Computed values

With r2SCAN, we obtain for the (001) surface of WV2O6 (P42/mnm) (4.3 Å film) (remark: doubtful: it includes the strain energy of another functional's geometry) a surface energy γ of 1.68 J/m2.

With PBEsol, we obtain for the (010) face of monoclinic Si₄Ti₂V₃ (P2₁/c) (6.4 Å film) a surface energy γ of 2.78 J/m2.

Calculations on the (10-10) face of trigonal KRhSe₂ (P-3m1) (9.9 Å film) with PET-MAD-S 1.6 (machine-learned potential) yield a surface energy γ of 0.51 J/m2.

With r²SCAN-L, we obtain for the (110) face of cubic NbRuTa₂ (Fm-3m) (11.3 Å film) (remark: doubtful: it includes the strain energy of another functional's geometry) a surface energy γ of 2.53 J/m2.